Computed values

According to PET-OMAD-S (machine-learned potential), Sr2CuO2Br [R-3m] has an elastic constant C44 of 16.92 GPa, a Poisson's ratio (Hill average) of 0.333, a longitudinal speed of sound in a polycrystal of 4.201 km/s, a transverse speed of sound in a polycrystal of 2.104 km/s and an elastic Debye temperature of 252.0 K.
According to GGA-PBEsol, BaSrIn4O8 [Pm] has a bulk modulus of 108 GPa.
According to GGA-PBEsol, K3RbIn2Sb2 [Pm] has a density of 3.843 g/cm³, a mean distance to the nearest neighbour of 3.243 Å, a lattice constant a of 6.844 Å, a lattice constant b of 5.849 Å, a lattice constant c of 8.006 Å and a β of the conventional cell of 114.3 °.
According to GGA-PBEsol, Ca2Au2Ag2SiGe3 [C2] has a density of states within about 0.4 eV of the Fermi level of 0.302 states/eV per atom, a highest zone-centre vibration of the computed cell of 370.2 cm⁻¹ and an energy of mixing from CaAuAgGe2 and CaAuAgSi2 in the I-4m2 structure of -0.542 meV/atom.
According to PET-OMAD-S (machine-learned potential), ordered InAs0.8Sb0.2 [Imm2] has a volume of 29 Å³/atom.
According to r2SCAN+rVV10, Ti3Ir [Immm] has a density of states within about 0.2 eV of the Fermi level of 0.978 states/eV per atom and a mean Fermi velocity of 2.922 10⁵ m/s.
At the DFT-LDA level, AgBTeSe [I212121] shows a volume of 21 Å³/atom.
At the rVV10 level, TaWS4 [P-6m2] shows an energy of formation of -1.0 eV/atom.
At the HISS+SOC level, CdBeZn2S4 [P3m1] (+4.5% shear strain between [1-100] and [0001]) shows a calculated smallest direct gap of 3.414 eV.
According to MACE-MPA-0 (machine-learned potential), Rb2InBi [Cmcm] has a lowest optical phonon at the zone centre (negative if imaginary) of -66.26 cm⁻¹.
At the SOGGA level, TiTaWAl [F-43m] shows a mean Fermi velocity of 2.013 10⁵ m/s, a shear modulus (Hill average) of 65.04 GPa, a Young's modulus (Hill average) of 175.5 GPa, an elastic constant C11 of 239.6 GPa, an elastic constant C12 of 171.4 GPa and an elastic constant C44 of 100.0 GPa.
According to DFT-LDA, Ga4AlSb2As3 [R3m] has a calculated band gap of 0.0 eV.